Relaxed structures from a DFT study of a Si vacancy near the interface of SiO2 on relaxed Si0.5Ge0.5(001)

They can include metastable forms and reference structures, such as a clean host or a free molecule. Learned potentials proposed many of the starting structures, and made any amorphous part.

A periodic cell (Ge47H4O72Si88, charge -2), relaxed in r2SCAN:
211
Lattice="11.1006 0 0 0 11.1006 0 0.0499 0.6202 30.3851" pbc="T T T"
O 10.618 5.281 0.131
O 3.391 0.073 0.363
O 10.936 0.394 0.369
Ge 6.64 1.132 0.529
Ge 1.696 7.353 0.549
O 5.123 9.299 0.525
Si 4.692 4.824 0.7
Si 6.56 6.405 0.655
Si 9.482 4.435 0.95
Si 9.838 10.383 0.911
Si 0.756 1.552 1.07
Si 5.836 8.373 1.683
Si 2.666 0.405 1.847
Ge 5.655 2.968 1.854
Si 2.861 5.74 1.9
Ge 0.116 8.648 1.943
Si 8.269 0.43 2.216
Si 8.174 5.811 2.219
Ge 10.585 2.959 2.519
Ge 4.337 7.128 3.211
Si 7.062 9.794 3.195
Ge 4.173 1.631 3.261
Si 1.427 4.343 3.254
Ge 9.779 7.211 3.333
Si 1.609 9.909 3.315
Si 7.044 4.194 3.406
Ge 11.08 0.243 4.425
Ge 8.74 2.854 4.392
Si 2.985 8.521 4.635
Ge 5.606 11.181 4.556
Si 2.807 3 4.675
Ge 5.628 5.637 4.704
Ge 0.119 5.756 4.685
Si 8.428 8.585 4.717
Ge 7.194 1.458 5.874
Ge 1.46 1.479 5.977
Si 9.838 4.322 6.034
Ge 1.574 7.147 6.039
Ge 7.09 7.084 6.042
Si 9.889 9.922 6.014
Si 4.202 4.307 6.075
Si 4.255 9.892 6.062
Ge 5.741 2.921 7.327
Ge 0.143 2.954 7.413
Si 8.443 5.656 7.423
Ge 0.125 8.532 7.438
Ge 5.674 8.52 7.43
Si 2.865 11.246 7.417
Si 8.47 11.202 7.401
Si 2.863 5.681 7.452
Ge 4.281 1.535 8.777
Ge 9.792 1.552 8.801
Si 1.519 4.306 8.835
Si 7.075 4.299 8.804
Ge 4.234 7.107 8.816
Ge 9.804 7.08 8.816
Si 1.531 9.885 8.844
Si 7.095 9.875 8.812
Si 8.439 2.947 10.204
Si 2.915 2.957 10.186
Ge 0.085 5.64 10.221
Ge 5.639 5.668 10.191
Si 2.878 8.503 10.23
Si 8.418 8.499 10.194
Ge 0.102 11.242 10.228
Ge 5.676 11.229 10.213
Ge 1.543 1.576 11.617
Ge 7.086 1.56 11.628
Si 4.225 4.324 11.602
Si 9.773 4.291 11.624
Ge 1.503 7.055 11.608
Ge 7.042 7.096 11.599
Si 4.255 9.866 11.6
Si 9.761 9.859 11.579
Ge 0.032 8.461 12.944
Ge 0.105 2.979 13.05
Ge 5.671 3.027 12.998
Si 2.836 5.623 13.028
Si 8.388 5.66 12.974
Ge 5.611 8.49 13.031
Si 2.912 11.236 12.978
Si 8.438 11.215 13.007
Si 1.45 9.859 14.233
Ge 4.317 1.566 14.369
Ge 9.773 1.553 14.423
Si 7.005 4.434 14.449
Ge 9.755 6.999 14.386
Ge 4.13 7.074 14.419
Si 7.087 9.832 14.383
Si 1.498 4.305 14.52
Si 2.669 8.491 15.704
Ge 0.133 11.189 15.744
Si 2.861 2.836 15.838
Si 8.37 3.012 15.752
Si 8.42 8.447 15.769
Ge 5.768 11.234 15.78
Ge 0.095 5.729 15.944
Ge 5.574 5.816 15.908
Ge 3.803 10.231 16.827
Si 2.06 0.819 16.945
Si 10.226 9.399 16.953
Si 7.176 1.568 17.134
Si 0.87 7.742 17.094
Si 4.258 4.233 17.162
Ge 9.842 4.133 17.297
Si 6.973 7.295 17.271
H 10.826 3.06 17.787
O 8.408 0.952 18.074
O 7.647 6.166 18.228
O 3.332 5.085 18.28
H 3.989 9.853 18.291
Si 5.506 2.627 18.372
O 6.382 8.398 18.363
O 9.813 9.85 18.5
O 1.88 0.716 18.617
O 4.397 1.496 18.832
O 1.068 7.629 18.759
Si 8.802 5.406 19.057
Si 8.907 10.999 19.189
O 0.905 5.126 19.402
Si 2.941 1.526 19.536
O 2.319 2.997 19.539
Si 2.412 4.577 19.512
O 9.851 6.537 19.594
O 6.081 3.215 19.774
Si 0.352 6.599 19.785
Si 6.537 9.095 19.817
O 7.554 10.345 19.802
O 9.794 0.637 20.347
O 8.081 4.763 20.381
O 5.081 9.611 20.352
Si 6.604 4.278 20.849
O 2.981 5.026 20.947
O 5.545 5.499 20.936
O 7.092 8.062 20.956
O 3.134 1.055 21.059
O 3.823 7.466 21.196
O 0.708 6.91 21.326
Si 4.134 5.932 21.586
Si 4.282 8.955 21.612
Si 10.354 11.37 21.828
O 9.984 9.817 22.046
O 2.978 9.786 22.056
O 0.854 11.492 22.052
Si 2.451 11.315 22.25
O 6.649 3.522 22.266
Si 6.829 8.082 22.561
O 5.388 8.808 22.811
O 9.594 1.168 22.933
Si 0.42 6.653 22.893
O 6.835 6.562 23.092
O 4.06 5.721 23.189
O 10.917 5.195 23.267
O 10.34 7.626 23.357
O 7.962 8.878 23.377
Si 9.567 9.015 23.378
O 2.942 0.699 23.707
O 1.779 6.902 23.73
Si 6.321 3.121 23.794
O 4.912 2.369 23.988
O 7.428 2.036 24.217
Si 9.02 1.845 24.286
O 9.708 3.274 24.449
Si 3.094 6.234 24.4
Si 10.02 4.834 24.579
Si 7.079 5.941 24.574
O 6.368 4.487 24.671
O 8.666 5.711 24.712
O 10.016 9.743 24.713
Si 3.871 1.44 24.814
O 2.697 4.994 25.341
O 3.874 7.356 25.254
O 9.288 0.955 25.597
O 6.472 7.016 25.632
O 2.925 2.418 25.684
O 4.604 11.517 25.843
O 10.869 5.102 25.913
Si 10.073 10.706 25.985
O 0.527 11.049 26.238
Si 5.083 7.56 26.324
Si 3.074 3.848 26.421
O 5.088 9.116 26.772
O 4.57 4.081 26.97
Si 4.383 10.542 27.151
O 9.436 9.981 27.28
O 2.783 10.375 27.339
Si 10.595 5.098 27.508
O 4.85 6.628 27.616
Si 1.353 11.046 27.635
O 2.156 3.884 27.73
O 9.084 5.599 27.803
O 10.78 3.585 28.095
Si 5.128 5.098 28.103
O 0.548 6.156 28.142
O 1.41 1.453 28.168
O 6.695 4.725 28.189
Si 1.116 2.98 28.581
O 4.937 11.14 28.553
Si 10.088 9.631 28.735
O 0.545 10.116 28.675
Si 7.941 5.428 28.941
O 10.131 8.056 29.047
O 4.4 4.946 29.527
O 7.377 6.838 29.542
Si 0.197 6.994 29.506
H 7.355 2.26 29.634
O 9.26 10.403 29.875
O 8.529 4.488 30.129
O 1.273 3.136 30.176
Si 4.932 11.364 30.206
H 2.755 8.942 30.324

A periodic cell (Ge47H4O72Si88, charge -2), relaxed in r2SCAN:
211
Lattice="11.1006 0 0 0 11.1006 0 0.0499 0.6202 30.3851" pbc="T T T"
O 10.982 0.366 0.327
O 9.905 5.668 0.45
O 5.48 9.065 0.369
Ge 6.613 1.112 0.476
O 3.563 10.808 0.509
Ge 1.507 7.259 0.613
Si 4.484 4.757 0.719
Si 0.993 1.491 0.772
Si 9.959 10.286 0.856
Si 6.459 6.086 1.016
Si 9.23 4.363 1.229
Si 2.743 0.342 1.823
Ge 5.665 2.956 1.816
Si 5.869 8.252 1.767
Si 8.235 0.196 2.032
Si 2.766 5.762 1.982
Ge 11.035 3.086 2.09
Ge 0.05 8.593 2.073
Si 7.337 4.56 2.757
Ge 4.194 1.636 3.246
Ge 9.553 7.008 3.17
Ge 4.19 7.265 3.235
Si 7.019 9.751 3.306
Si 1.536 9.976 3.308
Ge 9.627 1.624 3.432
Si 1.439 4.403 3.396
Ge 5.706 5.706 4.456
Ge 5.586 0.134 4.614
Si 8.33 3.196 4.647
Ge 0.053 0.194 4.691
Si 2.865 3.034 4.696
Ge 11.103 5.826 4.687
Si 8.461 8.513 4.704
Si 2.861 8.627 4.705
Ge 7.019 1.645 5.976
Si 4.266 4.424 6.014
Ge 7.022 7.117 6.019
Ge 1.482 1.62 6.069
Si 9.755 4.404 6.089
Ge 1.492 7.172 6.06
Si 4.21 9.948 6.099
Si 9.756 9.922 6.084
Si 8.386 0.227 7.405
Ge 5.611 3.02 7.428
Si 2.868 5.747 7.419
Ge 5.639 8.561 7.434
Si 2.829 0.193 7.469
Ge 0.078 3.045 7.459
Si 8.367 5.737 7.457
Ge 0.078 8.577 7.478
Ge 4.191 1.62 8.844
Ge 9.753 1.611 8.83
Si 1.5 4.398 8.831
Si 7.028 4.366 8.849
Ge 4.202 7.162 8.828
Ge 9.726 7.154 8.845
Si 7.034 9.957 8.811
Si 1.483 9.935 8.877
Si 2.84 3.042 10.231
Si 8.403 3.014 10.232
Ge 0.048 5.72 10.223
Ge 5.599 5.735 10.224
Si 2.848 8.556 10.245
Si 8.359 8.589 10.213
Ge 5.623 11.299 10.23
Ge 0.062 11.302 10.254
Ge 1.494 1.642 11.649
Ge 7.049 1.622 11.643
Si 4.188 4.389 11.629
Si 9.745 4.359 11.641
Ge 1.474 7.114 11.619
Ge 7.005 7.162 11.622
Si 4.219 9.926 11.617
Si 9.723 9.921 11.599
Ge 11.108 8.52 12.949
Ge 5.638 3.086 13.016
Si 2.805 5.685 13.048
Si 8.359 5.723 12.994
Ge 5.578 8.55 13.049
Si 2.881 11.3 12.994
Si 8.402 11.279 13.02
Ge 0.072 3.048 13.077
Si 1.423 9.915 14.24
Ge 4.293 1.624 14.391
Ge 9.741 1.612 14.434
Ge 4.101 7.131 14.436
Ge 9.747 7.054 14.389
Si 7.065 9.884 14.391
Si 1.486 4.361 14.543
Si 6.975 4.483 14.469
Si 2.642 8.547 15.715
Ge 0.107 11.246 15.746
Si 8.347 3.06 15.772
Si 8.421 8.504 15.76
Ge 5.746 11.28 15.787
Si 2.853 2.899 15.873
Ge 5.538 5.867 15.925
Ge 0.083 5.786 15.951
Ge 3.778 10.287 16.832
Si 2.034 0.873 16.945
Si 10.221 9.453 16.961
Si 7.158 1.598 17.142
Si 0.856 7.789 17.113
Si 4.243 4.295 17.224
Si 6.973 7.343 17.232
Ge 9.832 4.194 17.295
H 10.816 3.127 17.798
O 8.36 0.969 18.111
O 7.637 6.233 18.22
O 6.386 8.488 18.279
H 3.961 9.913 18.297
Si 5.509 2.663 18.387
O 3.292 5.093 18.362
O 9.835 9.907 18.512
O 1.849 0.748 18.615
O 4.346 1.571 18.795
O 1.059 7.671 18.777
Si 8.798 5.473 19.04
Si 8.916 11.034 19.218
Si 2.91 1.555 19.534
O 0.876 5.187 19.505
O 2.237 3.006 19.605
Si 2.364 4.586 19.59
O 9.831 6.61 19.597
O 6.162 3.114 19.81
Si 0.328 6.677 19.827
Si 6.554 9.093 19.769
O 7.607 10.313 19.859
O 9.817 0.708 20.348
O 8.099 4.787 20.347
O 5.11 9.618 20.32
O 7.04 7.937 20.82
Si 6.669 4.218 20.855
O 5.538 5.374 20.916
O 3.187 1.032 21.026
O 2.953 4.995 21.032
O 3.861 7.413 21.056
O 0.637 7.057 21.365
Si 4.303 8.894 21.533
Si 4.16 5.903 21.559
Si 10.421 11.441 21.817
O 3.013 9.731 21.996
O 9.939 9.922 22.042
O 0.93 11.444 22.014
Si 2.526 11.269 22.211
O 6.842 3.478 22.273
Si 6.817 7.922 22.429
O 5.395 8.668 22.733
O 9.808 1.316 22.942
O 6.85 6.421 23.005
Si 0.52 6.88 22.965
O 4.164 5.81 23.172
O 7.979 8.691 23.187
Si 9.507 9.103 23.352
O 11.061 5.446 23.452
O 1.959 7.123 23.645
O 10.564 7.928 23.557
O 3.075 0.635 23.657
Si 6.521 3.052 23.796
O 5.151 2.217 23.907
O 7.672 2.047 24.3
Si 9.281 1.972 24.326
O 9.871 3.447 24.426
Si 3.176 6.333 24.354
Si 7.127 5.906 24.524
Si 4.017 1.409 24.734
O 6.485 4.421 24.677
Si 10.11 5.002 24.689
O 8.721 5.823 24.69
O 9.487 9.979 24.668
O 2.656 5.06 25.182
O 3.935 7.357 25.329
O 3.096 2.502 25.463
O 6.515 6.986 25.561
O 9.732 1.183 25.659
Si 10.083 10.73 25.929
O 4.66 11.532 25.86
O 0.59 10.534 26.001
O 10.779 5.229 26.133
Si 3.061 3.909 26.241
Si 5.195 7.561 26.331
O 5.261 9.13 26.713
O 4.466 4.245 26.952
Si 4.469 10.495 27.118
O 2.877 10.21 27.24
O 9.426 10.111 27.265
O 1.966 3.813 27.388
Si 1.397 10.803 27.393
O 1.335 1.288 27.64
Si 10.417 4.911 27.688
O 5.021 6.7 27.677
O 10.665 3.324 28.008
O 8.882 5.359 27.956
Si 1.082 2.765 28.23
Si 5.018 5.152 28.18
O 6.5 4.584 28.477
Si 10.129 9.59 28.64
O 0.6 10.036 28.567
O 4.959 11.065 28.553
O 0.292 5.766 28.65
O 10.104 7.995 28.817
Si 7.816 5.22 29.181
O 4.112 5.077 29.507
H 7.375 2.123 29.57
Si 10.956 6.917 29.726
O 1.566 2.79 29.756
O 7.33 6.593 29.919
O 9.36 10.298 29.853
H 2.561 8.716 30.203
Si 5.074 11.149 30.211
O 8.5 4.268 30.305

A periodic cell (Ge47H4O72Si88, charge -1, net moment 1 μB), relaxed in r2SCAN:
211
Lattice="11.1006 0 0 0 11.1006 0 0.0499 0.6202 30.3851" pbc="T T T"
O 10.46 5.508 0.197
O 10.964 0.357 0.305
O 5.401 9.099 0.419
O 3.547 10.89 0.444
Ge 1.74 7.279 0.529
Ge 6.625 1.134 0.572
Si 0.951 1.462 0.84
Si 4.78 4.68 0.842
Si 9.95 10.269 0.814
Si 6.672 6.189 0.916
Si 9.569 4.39 0.979
Si 5.902 8.256 1.749
Si 2.731 0.314 1.803
Si 2.888 5.676 1.929
Ge 0.13 8.553 1.925
Si 8.244 0.146 2.055
Ge 5.831 2.907 2.147
Ge 10.961 2.974 2.219
Si 8.233 5.456 2.514
Ge 4.132 1.584 3.279
Si 1.445 4.377 3.349
Ge 4.311 7.094 3.26
Ge 9.73 7.16 3.319
Si 6.973 9.738 3.303
Si 1.552 9.897 3.275
Ge 9.426 1.625 3.561
Si 7.465 3.866 4.137
Ge 5.522 11.187 4.63
Ge 0.013 0.146 4.663
Si 2.797 2.993 4.709
Ge 0.014 5.746 4.729
Si 2.892 8.52 4.689
Si 8.375 8.525 4.746
Ge 5.674 5.571 4.789
Ge 7.007 1.712 5.773
Si 9.468 4.393 5.874
Ge 1.379 1.605 6.062
Si 4.116 4.354 6.135
Ge 6.975 7.143 6.128
Ge 1.45 7.166 6.069
Si 4.138 9.919 6.098
Si 9.713 9.921 6.094
Si 8.309 0.264 7.339
Ge 10.967 3.051 7.328
Ge 5.577 2.959 7.421
Si 2.753 0.189 7.458
Si 2.746 5.733 7.479
Si 8.347 5.736 7.475
Ge 0.02 8.566 7.486
Ge 5.549 8.583 7.48
Ge 4.134 1.587 8.843
Ge 9.67 1.601 8.801
Si 6.973 4.349 8.83
Si 1.335 4.36 8.789
Ge 4.133 7.139 8.848
Si 6.974 9.988 8.795
Ge 9.686 7.148 8.868
Si 1.427 9.926 8.875
Si 2.743 3.022 10.183
Si 8.337 2.997 10.223
Ge 5.546 5.712 10.219
Ge 11.08 5.704 10.245
Si 8.301 8.599 10.195
Ge 5.563 11.291 10.245
Ge 11.097 11.3 10.233
Si 2.785 8.544 10.254
Ge 1.431 1.63 11.635
Ge 6.986 1.618 11.649
Si 9.676 4.338 11.642
Si 4.107 4.369 11.598
Ge 1.416 7.1 11.628
Ge 6.947 7.158 11.603
Si 4.161 9.91 11.622
Si 9.661 9.922 11.588
Ge 11.044 8.517 12.942
Ge 5.564 3.08 13.006
Si 2.756 5.671 13.044
Si 8.294 5.715 12.981
Ge 5.525 8.535 13.047
Si 2.823 11.294 12.985
Si 8.348 11.274 13.02
Ge 11.116 3.034 13.072
Si 1.371 9.908 14.231
Ge 4.237 1.61 14.388
Ge 9.692 1.601 14.437
Ge 9.686 7.04 14.376
Ge 4.062 7.111 14.436
Si 7.011 9.873 14.385
Si 1.435 4.345 14.534
Si 6.915 4.478 14.462
Si 2.602 8.54 15.696
Ge 0.066 11.238 15.746
Si 8.299 3.058 15.765
Si 8.366 8.492 15.753
Ge 5.697 11.27 15.783
Si 2.803 2.887 15.871
Ge 0.033 5.774 15.93
Ge 5.503 5.86 15.938
Ge 3.733 10.271 16.833
Si 10.176 9.433 16.94
Si 1.994 0.864 16.956
Si 7.127 1.583 17.136
Si 0.816 7.776 17.08
Si 4.213 4.271 17.218
Ge 9.797 4.184 17.287
Si 6.942 7.336 17.257
H 10.79 3.112 17.761
O 8.348 0.951 18.077
O 7.632 6.228 18.226
O 6.364 8.469 18.319
H 3.924 9.882 18.294
Si 5.479 2.64 18.388
O 3.287 5.079 18.362
O 9.785 9.869 18.491
O 1.816 0.751 18.623
O 1.036 7.657 18.735
O 4.323 1.544 18.803
Si 8.789 5.462 19.049
Si 8.893 11.019 19.195
Si 2.889 1.541 19.549
O 0.876 5.176 19.493
O 2.24 3.001 19.629
Si 2.365 4.581 19.599
O 9.829 6.588 19.613
O 6.124 3.123 19.8
Si 0.332 6.668 19.807
Si 6.537 9.101 19.8
O 7.573 10.337 19.849
O 9.819 0.676 20.313
O 8.088 4.764 20.347
O 5.09 9.622 20.348
Si 6.649 4.212 20.851
O 5.545 5.392 20.921
O 7.055 7.983 20.877
O 3.156 1.009 21.039
O 2.957 5.01 21.034
O 3.872 7.423 21.116
O 0.699 7.076 21.326
Si 4.168 5.904 21.578
Si 4.302 8.909 21.581
Si 10.396 11.393 21.787
O 2.999 9.727 22.046
O 9.936 9.861 21.99
O 0.9 11.427 22.037
Si 2.497 11.263 22.237
O 6.798 3.465 22.267
Si 6.826 7.97 22.486
O 5.404 8.721 22.778
O 9.725 1.243 22.899
Si 0.524 6.82 22.909
O 6.832 6.462 23.048
O 4.177 5.774 23.19
O 10.989 5.379 23.271
O 7.993 8.72 23.271
Si 9.55 9.072 23.336
O 10.565 7.858 23.511
O 3.037 0.646 23.684
O 1.926 6.983 23.688
Si 6.48 3.042 23.791
O 5.087 2.248 23.931
Si 9.206 1.933 24.263
O 7.597 1.988 24.275
O 9.761 3.423 24.29
Si 3.194 6.266 24.385
Si 10.08 4.959 24.546
Si 7.123 5.901 24.546
O 9.687 9.967 24.632
O 6.494 4.409 24.675
O 8.723 5.821 24.691
Si 4.009 1.376 24.764
O 2.788 4.979 25.256
O 3.927 7.336 25.342
O 9.695 1.199 25.617
O 3.112 2.414 25.605
O 6.505 6.939 25.629
O 4.705 11.461 25.833
O 10.886 5.148 25.925
Si 10.154 10.78 25.905
O 0.664 10.706 26.055
Si 3.187 3.848 26.332
Si 5.167 7.511 26.374
O 5.235 9.073 26.796
O 4.624 4.117 27.015
Si 4.506 10.487 27.139
O 9.484 10.13 27.224
O 2.91 10.283 27.324
O 2.158 3.853 27.549
Si 10.618 5.038 27.514
Si 1.445 10.912 27.465
O 4.962 6.622 27.711
O 1.399 1.375 27.808
O 9.123 5.548 27.877
O 10.799 3.495 28.02
Si 5.194 5.08 28.188
O 0.592 6.01 28.244
Si 1.168 2.871 28.34
O 6.754 4.679 28.293
Si 10.165 9.641 28.613
O 0.625 10.117 28.607
O 5.042 11.088 28.557
O 10.221 8.053 28.82
Si 8.019 5.337 29.045
Si 0.192 7 29.473
O 4.506 4.885 29.637
H 7.366 2.269 29.699
O 7.496 6.693 29.8
O 9.331 10.314 29.812
O 1.509 2.92 29.908
O 8.659 4.356 30.179
Si 5.081 11.194 30.211
H 2.809 8.888 30.356

A periodic cell (Ge47H4O72Si88, charge -1, net moment 1 μB), relaxed in r2SCAN:
211
Lattice="11.1006 0 0 0 11.1006 0 0.0499 0.6202 30.3851" pbc="T T T"
O 8.45 3.7 0.219
O 11.007 0.333 0.298
O 5.545 9.048 0.354
Ge 6.635 1.109 0.488
O 10.134 5.629 0.462
O 3.615 10.73 0.53
Ge 1.574 7.285 0.551
Si 4.418 4.753 0.653
Si 1.056 1.386 0.817
Si 9.929 10.302 0.814
Si 6.355 6.111 1.028
Si 9.581 4.32 1.282
Si 2.763 0.228 1.835
Ge 5.476 2.888 1.756
Si 5.851 8.272 1.789
Si 8.245 0.21 2.048
Si 2.753 5.773 1.966
Ge 0.051 8.582 1.967
Ge 0.007 2.878 2.245
Si 6.631 4.688 2.909
Ge 4.083 7.347 3.222
Ge 4.14 1.564 3.278
Si 7.004 9.768 3.29
Si 1.459 9.948 3.317
Si 1.463 4.407 3.396
Si 8.82 4.922 3.453
Ge 9.775 7.171 3.451
Ge 9.376 1.686 3.638
Ge 5.668 0.193 4.644
Ge 5.419 5.841 4.624
Ge 11.067 0.2 4.658
Si 2.84 3.011 4.699
Si 2.858 8.72 4.725
Ge 0.257 5.925 4.824
Si 8.397 8.581 4.766
Ge 7.301 1.736 5.764
Si 9.694 4.535 5.793
Ge 1.43 1.598 6.034
Ge 6.958 7.153 6.032
Si 4.194 4.376 6.079
Si 9.763 9.928 6.13
Si 4.232 10.029 6.081
Ge 1.647 7.281 6.177
Ge 5.721 2.987 7.317
Ge 11.043 3.063 7.278
Si 8.351 0.229 7.382
Si 8.357 5.741 7.361
Ge 5.59 8.601 7.442
Si 2.819 0.229 7.453
Si 2.873 5.738 7.501
Ge 0.088 8.59 7.511
Ge 9.728 1.623 8.775
Ge 4.221 1.655 8.779
Si 1.391 4.381 8.758
Si 7.041 4.37 8.789
Ge 9.712 7.136 8.805
Si 7.019 9.971 8.8
Ge 4.217 7.169 8.862
Si 1.493 9.966 8.878
Ge 0.06 0.242 10.223
Ge 5.604 0.216 10.206
Si 2.807 3.045 10.15
Si 8.399 3.022 10.194
Ge 0.016 5.714 10.205
Ge 5.634 5.735 10.207
Si 2.841 8.568 10.245
Si 8.348 8.583 10.176
Ge 7.038 1.635 11.61
Ge 1.5 1.656 11.623
Si 4.164 4.395 11.567
Si 9.73 4.353 11.626
Ge 1.455 7.116 11.593
Ge 7.016 7.166 11.614
Si 4.214 9.939 11.607
Si 9.717 9.934 11.55
Ge 11.093 8.533 12.917
Ge 5.612 3.093 12.973
Si 2.799 5.69 13.013
Si 8.356 5.722 12.983
Ge 5.577 8.555 13.03
Si 2.873 11.309 12.98
Si 8.396 11.284 12.982
Ge 0.071 3.052 13.056
Si 1.414 9.915 14.22
Ge 4.288 1.631 14.37
Ge 9.739 1.609 14.407
Si 6.958 4.484 14.442
Ge 4.097 7.131 14.413
Ge 9.746 7.061 14.368
Si 7.066 9.892 14.365
Si 1.484 4.368 14.519
Si 8.339 3.06 15.74
Si 2.636 8.546 15.694
Si 8.417 8.509 15.738
Ge 0.102 11.245 15.729
Ge 5.746 11.286 15.761
Si 2.849 2.905 15.853
Ge 0.084 5.793 15.929
Ge 5.536 5.868 15.909
Ge 3.778 10.288 16.803
Si 2.034 0.875 16.924
Si 10.218 9.448 16.946
Si 7.164 1.598 17.122
Si 0.856 7.787 17.108
Si 4.246 4.289 17.209
Si 6.974 7.347 17.219
Ge 9.829 4.195 17.264
H 10.815 3.122 17.75
O 8.372 0.968 18.081
O 7.655 6.243 18.2
O 6.383 8.485 18.268
H 3.967 9.91 18.267
Si 5.51 2.652 18.369
O 3.314 5.088 18.358
O 9.82 9.895 18.493
O 1.85 0.748 18.592
O 4.353 1.551 18.767
O 1.059 7.658 18.77
Si 8.803 5.467 19.024
Si 8.911 11.031 19.197
Si 2.921 1.54 19.517
O 0.892 5.167 19.478
O 2.264 2.996 19.6
Si 2.383 4.576 19.584
O 9.845 6.585 19.601
O 6.145 3.11 19.796
Si 0.343 6.651 19.823
Si 6.549 9.097 19.757
O 7.589 10.33 19.832
O 9.818 0.693 20.328
O 8.094 4.773 20.32
O 5.101 9.605 20.311
Si 6.666 4.209 20.839
O 7.059 7.957 20.813
O 5.542 5.371 20.916
O 3.196 1.008 21.007
O 2.959 4.991 21.031
O 3.867 7.407 21.089
O 0.671 6.999 21.366
Si 4.311 8.893 21.544
Si 4.167 5.892 21.57
Si 10.425 11.413 21.791
O 3.022 9.728 22.017
O 9.975 9.88 22.001
O 0.933 11.446 22.001
Si 2.528 11.268 22.204
O 6.84 3.464 22.255
Si 6.84 7.94 22.422
O 5.419 8.684 22.734
O 9.782 1.261 22.924
O 6.867 6.431 22.983
Si 0.549 6.833 22.968
O 4.175 5.777 23.186
O 8.004 8.7 23.194
Si 9.547 9.076 23.323
O 11.106 5.403 23.487
O 10.571 7.874 23.528
O 3.062 0.653 23.652
O 1.977 7.087 23.674
Si 6.517 3.044 23.778
O 5.14 2.223 23.908
Si 9.26 1.937 24.295
O 7.653 2.022 24.285
O 9.852 3.412 24.37
Si 3.203 6.306 24.377
Si 7.146 5.901 24.492
O 9.599 9.96 24.633
Si 4.02 1.398 24.732
O 6.499 4.419 24.656
Si 10.105 4.953 24.68
O 8.739 5.806 24.664
O 2.71 5.045 25.247
O 3.968 7.335 25.348
O 3.125 2.479 25.516
O 6.555 6.986 25.539
O 9.713 1.17 25.645
O 4.665 11.497 25.843
Si 10.124 10.733 25.909
O 0.635 10.608 26.032
O 10.712 5.13 26.161
Si 3.13 3.886 26.29
Si 5.242 7.546 26.325
O 5.293 9.111 26.729
O 4.561 4.205 26.981
Si 4.492 10.474 27.111
O 9.455 10.078 27.227
O 2.905 10.181 27.277
Si 1.436 10.804 27.434
O 2.056 3.796 27.466
Si 10.445 4.861 27.733
O 5.123 6.677 27.679
O 1.432 1.274 27.77
O 10.743 3.3 28.104
Si 5.066 5.143 28.204
O 8.931 5.268 28.162
Si 1.169 2.762 28.319
O 4.997 11.059 28.545
O 0.366 5.796 28.572
Si 10.13 9.585 28.618
O 0.607 10.009 28.574
O 6.515 4.598 28.69
O 10.1 7.991 28.843
Si 7.858 5.204 29.381
O 4.039 5.107 29.452
H 7.385 2.191 29.598
Si 11.057 6.935 29.657
O 9.339 10.321 29.808
O 1.608 2.818 29.864
O 7.423 6.613 30.082
Si 5.115 11.127 30.194
H 2.646 8.815 30.261
